{"formula": "self-diffusion along the (210)[001] Σ5 symmetric tilt grain boundary of fcc Au", "xc": "r2SCAN", "remark": "this method missed its lab check", "Au vacancy formation energy [eV]": 0.23, "SIA formation energy of Au [eV]": 0.47}